Σ3 (111)[1-10] symmetric tilt grain boundary in bcc Mo, laterally clamped tension normal to the boundary at 0 K, bicrystal with 30 sites, least width 4.5 Å, boundary spacing 14 Å, 450 eV energy cutoff, clean bicrystal length as gauge length, tension counted positive | r²SCAN | tensile stress at 0% strain: -0.2 GPa | tensile stress at 3% strain: 8.7 GPa | tensile stress at 6% strain: 16.4 GPa | tensile stress at 9% strain: 22.6 GPa | tensile stress at 12% strain: 27.7 GPa | tensile stress at 15% strain: 31.9 GPa